Simulation summary

r2SCAN run on monoclinic Al5GaTi6 (P2/m, monoclinic) finished: number of 3d electrons per titanium atom in filled states = 3.0, barycentre of the filled part of the Ti 3d band referenced to the Fermi energy = -1.48 eV, number of 4s electrons per gallium atom in filled states = 1.1, barycentre of the filled part of the Ga 4s band referenced to the Fermi energy = -7.00 eV, number of 4p electrons per gallium atom in filled states = 2.5, barycentre of the filled part of the Ga 4p band referenced to the Fermi energy = -3.14 eV
r²SCAN+rVV10 run on monoclinic C2H4N8O2Rb2 (P2_1/c, monoclinic) finished: number of 4p electrons per rubidium atom in filled states = 6.0, mean energy of the filled rubidium 4p states measured from the valence band edge = -8.67 eV, number of 2p electrons per carbon atom in filled states = 2.5, mean energy of the filled carbon 2p states measured from the valence band edge = -5.85 eV, number of 2p electrons per oxygen atom in filled states = 5.1, mean energy of the filled oxygen 2p states measured from the valence band edge = -3.21 eV
r2SCAN run on K2LiRhH6 (P-3m1) finished: number of 3p electrons per potassium atom in filled states = 6.0, mean energy of the filled potassium 3p states measured from the valence band edge = -12.46 eV, number of 4d electrons per rhodium atom in filled states = 8.4, mean energy of the filled rhodium 4d states measured from the valence band edge = -0.94 eV, number of 1s electrons per hydrogen atom in filled states = 1.3, mean energy of the filled hydrogen 1s states measured from the valence band edge = -1.79 eV
r²SCAN+rVV10 run on Ca5GeSe6 (C2/m) finished: number of 4s electrons per germanium atom in filled states = 1.9, mean energy of the filled germanium 4s states measured from the valence band edge = -6.08 eV, number of 4p electrons per germanium atom in filled states = 1.8, number of 4p electrons per selenium atom in filled states = 5.3, mean energy of the filled selenium 4p states measured from the valence band edge = -1.73 eV
r2SCAN run on orthorhombic TaYLa2O7 (Cmcm, orthorhombic) finished: number of 5d electrons per tantalum atom in filled states = 2.3, mean energy of the filled tantalum 5d states measured from the valence band edge = -3.76 eV, number of 2p electrons per oxygen atom in filled states = 4.8, mean energy of the filled oxygen 2p states measured from the valence band edge = -2.01 eV
r²SCAN+rVV10 run on triclinic C24H32CuN4O6 (P-1, triclinic) finished: number of 2p electrons per nitrogen atom in filled states = 3.7, mean energy of the filled nitrogen 2p states measured from the valence band edge = -5.89 eV, number of 1s electrons per hydrogen atom in filled states = 0.7, mean energy of the filled hydrogen 1s states measured from the valence band edge = -5.80 eV, number of 3d electrons per copper atom in filled states = 9.3, mean energy of the filled copper 3d states measured from the valence band edge = -2.13 eV
r2SCAN run on orthorhombic Zn2Cu3La2 (Cmcm, orthorhombic) finished: number of 3d electrons per zinc atom in filled states = 9.9, barycentre of the filled part of the Zn 3d band referenced to the Fermi energy = -7.37 eV
r2SCAN run on orthorhombic Au3AgCa4 (Pmm2, orthorhombic) finished: number of 4d electrons per silver atom in filled states = 9.9, barycentre of the filled part of the Ag 4d band referenced to the Fermi energy = -5.24 eV, number of 5d electrons per gold atom in filled states = 9.8, barycentre of the filled part of the Au 5d band referenced to the Fermi energy = -4.80 eV
r2SCAN run on tetragonal Pd6TiCa (P4/mmm, tetragonal) finished: number of 3d electrons per titanium atom in filled states = 2.6, barycentre of the filled part of the Ti 3d band referenced to the Fermi energy = -2.57 eV, number of 4d electrons per palladium atom in filled states = 9.4, barycentre of the filled part of the Pd 4d band referenced to the Fermi energy = -2.68 eV
r²SCAN+rVV10 run on monoclinic In2MgBa2Sb4 (C2/m, monoclinic) finished: number of 5p electrons per barium atom in filled states = 6.0, barycentre of the filled part of the Ba 5p band referenced to the Fermi energy = -14.40 eV, number of 5s electrons per indium atom in filled states = 1.3, barycentre of the filled part of the In 5s band referenced to the Fermi energy = -6.03 eV, number of 5p electrons per indium atom in filled states = 2.0, number of 5s electrons per antimony atom in filled states = 1.7
r2SCAN run on cubic CoNaRb2H6 (Fm-3m, cubic) finished: number of 4p electrons per rubidium atom in filled states = 6.0, mean energy of the filled rubidium 4p states measured from the valence band edge = -10.52 eV, number of 3d electrons per cobalt atom in filled states = 7.9, mean energy of the filled cobalt 3d states measured from the valence band edge = -0.53 eV, number of 1s electrons per hydrogen atom in filled states = 1.4, mean energy of the filled hydrogen 1s states measured from the valence band edge = -2.41 eV
r²SCAN+rVV10 run on C12H18N4O2 (C2/c) finished: number of 2p electrons per nitrogen atom in filled states = 3.3, mean energy of the filled nitrogen 2p states measured from the valence band edge = -4.72 eV
r2SCAN run on L21 InCu2Ce finished: number of 5d electrons per cerium atom in filled states = 2.8, barycentre of the filled part of the Ce 5d band referenced to the Fermi energy = -2.24 eV, number of 4f electrons per cerium atom in filled states = 1.1, barycentre of the filled part of the Ce 4f band referenced to the Fermi energy = -0.33 eV, number of 3d electrons per copper atom in filled states = 9.7, barycentre of the filled part of the Cu 3d band referenced to the Fermi energy = -2.89 eV
r2SCAN run on orthorhombic GaZnCuTa (Pmmm, orthorhombic) finished: number of 5d electrons per tantalum atom in filled states = 4.5, barycentre of the filled part of the Ta 5d band referenced to the Fermi energy = -2.26 eV, number of 3d electrons per copper atom in filled states = 9.7, barycentre of the filled part of the Cu 3d band referenced to the Fermi energy = -3.11 eV, number of 3d electrons per zinc atom in filled states = 9.9, barycentre of the filled part of the Zn 3d band referenced to the Fermi energy = -7.44 eV
r²SCAN+rVV10 run on cisplatin (diamminedichloroplatinum(II)) finished: number of 3p electrons per chlorine atom in filled states = 5.5, mean energy of the filled chlorine 3p states measured from the valence band edge = -3.66 eV
r2SCAN run on tetragonal InPd2Ti2Sb (I-42d, tetragonal) finished: number of 5p electrons per indium atom in filled states = 2.6, mean energy of the filled indium 5p states measured from the valence band edge = -2.01 eV, number of 5s electrons per antimony atom in filled states = 1.6, mean energy of the filled antimony 5s states measured from the valence band edge = -10.03 eV, number of 5p electrons per antimony atom in filled states = 3.7, mean energy of the filled antimony 5p states measured from the valence band edge = -3.43 eV
r2SCAN run on tetragonal RhCo2ScC (P4/mmm, tetragonal) finished: number of 3d electrons per scandium atom in filled states = 1.8, barycentre of the filled part of the Sc 3d band referenced to the Fermi energy = -2.65 eV, number of 3d electrons per cobalt atom in filled states = 7.7, barycentre of the filled part of the Co 3d band referenced to the Fermi energy = -2.28 eV, number of 4d electrons per rhodium atom in filled states = 8.1, barycentre of the filled part of the Rh 4d band referenced to the Fermi energy = -3.13 eV
r2SCAN run on YMgZr2Ir4 (R-3m) finished: number of 4d electrons per yttrium atom in filled states = 2.3, barycentre of the filled part of the Y 4d band referenced to the Fermi energy = -3.53 eV, number of 4d electrons per zirconium atom in filled states = 3.0, barycentre of the filled part of the Zr 4d band referenced to the Fermi energy = -3.47 eV, number of 5d electrons per iridium atom in filled states = 8.1, barycentre of the filled part of the Ir 5d band referenced to the Fermi energy = -3.21 eV
r2SCAN run on Y3Zr3NiTe2 (P-62m) finished: number of 5s electrons per tellurium atom in filled states = 1.6, barycentre of the filled part of the Te 5s band referenced to the Fermi energy = -12.67 eV, number of 5p electrons per tellurium atom in filled states = 4.4, barycentre of the filled part of the Te 5p band referenced to the Fermi energy = -4.51 eV
r²SCAN+rVV10 run on rhombohedral Mo2NbSe4S2 (R3m, rhombohedral) finished: number of 4d electrons per niobium atom in filled states = 4.0, number of 4d electrons per molybdenum atom in filled states = 5.2, barycentre of the filled part of the Mo 4d band referenced to the Fermi energy = -2.79 eV, number of 4p electrons per selenium atom in filled states = 4.2, barycentre of the filled part of the Se 4p band referenced to the Fermi energy = -3.30 eV, number of 3p electrons per sulfur atom in filled states = 4.4
r²SCAN+U run on Ba3Fe2SnO9 (P-3m1) finished: number of 5p electrons per barium atom in filled states = 5.9, barycentre of the filled part of the Ba 5p band referenced to the Fermi energy = -9.98 eV, number of 3d electrons per iron atom in filled states = 5.6, barycentre of the filled part of the Fe 3d band referenced to the Fermi energy = -5.69 eV, number of 5s electrons per tin atom in filled states = 0.6, barycentre of the filled part of the Sn 5s band referenced to the Fermi energy = -6.81 eV
r2SCAN run on orthorhombic Pt4Tm5 (Pnma, orthorhombic) finished: number of 5d electrons per thulium atom in filled states = 2.0, barycentre of the filled part of the Tm 5d band referenced to the Fermi energy = -2.96 eV, number of 5d electrons per platinum atom in filled states = 9.0, barycentre of the filled part of the Pt 5d band referenced to the Fermi energy = -3.80 eV
r2SCAN run on Li4Pd3PtO8 (C2/m) finished: number of 4d electrons per palladium atom in filled states = 8.4, mean energy of the filled palladium 4d states measured from the valence band edge = -2.73 eV, number of 5d electrons per platinum atom in filled states = 7.7, mean energy of the filled platinum 5d states measured from the valence band edge = -3.85 eV, number of 2p electrons per oxygen atom in filled states = 5.0, mean energy of the filled oxygen 2p states measured from the valence band edge = -3.76 eV
r2SCAN run on orthorhombic Fe3Y2Ge4 (Cmce, orthorhombic) finished: number of 4p electrons per germanium atom in filled states = 3.0, barycentre of the filled part of the Ge 4p band referenced to the Fermi energy = -3.24 eV
r2SCAN run on triclinic La2(HPO3)3·2H2O (P-1, triclinic) finished: number of 3p electrons per phosphorus atom in filled states = 1.4, mean energy of the filled phosphorus 3p states measured from the valence band edge = -4.79 eV, number of 2p electrons per oxygen atom in filled states = 4.9, mean energy of the filled oxygen 2p states measured from the valence band edge = -2.34 eV
r2SCAN run on tetragonal PdNi4La2Si3 (P-4m2, tetragonal) finished: number of 5d electrons per lanthanum atom in filled states = 2.3, barycentre of the filled part of the La 5d band referenced to the Fermi energy = -2.88 eV, number of 4f electrons per lanthanum atom in filled states = 0.2, barycentre of the filled part of the La 4f band referenced to the Fermi energy = -1.97 eV, number of 3d electrons per nickel atom in filled states = 8.9, barycentre of the filled part of the Ni 3d band referenced to the Fermi energy = -2.02 eV
r2SCAN run on Mg2NiGe (P63/mmc) finished: number of 3d electrons per nickel atom in filled states = 9.0, barycentre of the filled part of the Ni 3d band referenced to the Fermi energy = -2.38 eV, number of 4s electrons per germanium atom in filled states = 1.7, barycentre of the filled part of the Ge 4s band referenced to the Fermi energy = -9.41 eV, number of 4p electrons per germanium atom in filled states = 3.9, barycentre of the filled part of the Ge 4p band referenced to the Fermi energy = -3.68 eV
r2SCAN run on orthorhombic FeZrB4 (Cmmm, orthorhombic) finished: number of 4d electrons per zirconium atom in filled states = 2.9, barycentre of the filled part of the Zr 4d band referenced to the Fermi energy = -4.28 eV, number of 3d electrons per iron atom in filled states = 6.8, barycentre of the filled part of the Fe 3d band referenced to the Fermi energy = -2.63 eV, number of 2p electrons per boron atom in filled states = 2.6, barycentre of the filled part of the B 2p band referenced to the Fermi energy = -5.47 eV
r2SCAN run on La2Co3CuGe4 (P-4m2) finished: number of 5d electrons per lanthanum atom in filled states = 2.3, barycentre of the filled part of the La 5d band referenced to the Fermi energy = -2.75 eV, number of 4f electrons per lanthanum atom in filled states = 0.2, barycentre of the filled part of the La 4f band referenced to the Fermi energy = -1.66 eV, number of 3d electrons per cobalt atom in filled states = 7.9, barycentre of the filled part of the Co 3d band referenced to the Fermi energy = -1.61 eV
r²SCAN+U run on monoclinic Ga2InCoO6 (C2/c, monoclinic) finished: number of 3d electrons per cobalt atom in filled states = 6.7, mean energy of the filled cobalt 3d states measured from the valence band edge = -4.67 eV, number of 5s electrons per indium atom in filled states = 0.5, mean energy of the filled indium 5s states measured from the valence band edge = -4.96 eV, number of 5p electrons per indium atom in filled states = 0.7, mean energy of the filled indium 5p states measured from the valence band edge = -3.34 eV
r2SCAN run on tetragonal InCo4Ge6 (I-42m, tetragonal) finished: number of 3d electrons per cobalt atom in filled states = 8.0, barycentre of the filled part of the Co 3d band referenced to the Fermi energy = -2.28 eV, number of 5s electrons per indium atom in filled states = 1.1, barycentre of the filled part of the In 5s band referenced to the Fermi energy = -6.03 eV, number of 5p electrons per indium atom in filled states = 1.9, barycentre of the filled part of the In 5p band referenced to the Fermi energy = -5.41 eV
r2SCAN run on Ba2FeIr3O12 (R-3m) finished: number of 5p electrons per barium atom in filled states = 5.9, barycentre of the filled part of the Ba 5p band referenced to the Fermi energy = -12.51 eV, number of 3d electrons per iron atom in filled states = 5.7, barycentre of the filled part of the Fe 3d band referenced to the Fermi energy = -4.92 eV, number of 5d electrons per iridium atom in filled states = 6.3, barycentre of the filled part of the Ir 5d band referenced to the Fermi energy = -4.43 eV